Computed values

nitrogen vacancy near the Si3N4/Si(111) interface, a-Si3N4 side, 1.2 Å from interface 2, site with 3 Si nearest neighbors by HSE06 (remark: one site in one model; this method missed its lab check; includes rebonding) -> vertical level above valence band of Si (charge 0 to +1) 0.12 eV, relaxation energy after the vertical transition (charge 0 to +1) 0.39 eV, mass-weighted displacement ΔQ between the charge states (+1/0) 8.0 amu^½ Å
interstitial H near the interface of SiO2 on Si(001) under 1.5% biaxial tension, depth 8.2 Å in Si (interface 1), bonded to 2 Si in charge state +1 and to 1 Si in charge state -1 by HSE06 (remark: one site in one model; a metastable level; this method missed its lab check; includes rebonding) -> vertical level above valence band of Si (charge -1 to 0) 0.24 eV, relaxation energy after the vertical transition (charge -1 to 0) 0.43 eV, mass-weighted displacement ΔQ between the charge states (0/-1) 4.9 amu^½ Å